Within HSE06, orthorhombic IrB2 [Pmmn] (remark: doubtful: it includes the strain energy of another functional's geometry) is found to have a formation energy of -0.1 eV per atom. orthorhombic Ti3VCN [Amm2] was studied in MACE-MPA-0 (machine-learned potential), where its volume equals 12 Å³ per atom. LiYTi2O6 [R3] was studied in PBEsol (remark: doubtful), where its hole mass (harmonic mean over directions) equals 6.433 m_e. Mn4Ni3Al [Immm] was studied in MACE-MPA-0 (machine-learned potential) (remark: doubtful: it relaxed to a cell whose proportions differ from the given one's by over 8%; without LO-TO splitting), where its highest zone-center phonon frequency equals 256 cm⁻¹.